Computed values

| Formula | Symmetry | System | Method | Remark | Unpaired electron count at charge +2 | Unpaired electron count at charge 0 |
|---|---|---|---|---|---|---|
| SrCu2O4 | I41/a | N on O's site | r2SCAN with HSE06 band edges | further charges may be stable | 1 | 1 |